LuAs2P (Pm, #6) | DFT (r2SCAN) | cell volume per atom: 20 A^3/atom
Ca<sub>3</sub>Au<sub>2</sub> (P-3m1, No. 164) | DFT-PBEsol | cell volume per atom: 27 A^3/atom
ordered AgIn<sub>0.5</sub>Al<sub>0.5</sub>SSe (C2, No. 5) | DFT-PBEsol | lowest ω<sub>opt</sub>(Γ) (< 0 if imaginary): 16.64 cm⁻¹
Sr<sub>2</sub>PdH<sub>4</sub> (I4/mmm, No. 139) | DFT-PBEsol | effective mass of electrons: 0.42 mₑ